Calculated properties

1. cubic CdTe(110)/cubic ScPtSb(110), coincidence cell 2: r2SCAN+rVV10 with HSE06 band edges valence band step from the substrate to the film -1.33 eV, conduction band step from the substrate to the film -0.814 eV
2. P-3m1 SrZn2As2(0001) on P21/c TaON(100): r2SCAN+rVV10 with HSE06 band edges valence band step from the substrate to the film 2.85 eV, conduction band step from the substrate to the film 0.862 eV
3. Pm-3m NiAl(110) on Fm-3m Th(110): r2SCAN+rVV10 work of interfacial separation 2.34 J/m^2, minimum distance across the interface d_min 2.60 Å, contact potential difference Φ(film) − Φ(substrate) 1.76 eV
4. Cmc21 Cs2S3(010) on Cmc21 SrBi2Ta2O9(100): r2SCAN+rVV10 work of interfacial separation 0.600 J/m^2, minimum distance across the interface d_min 2.71 Å, dipole-induced potential shift at the interface -1.74 eV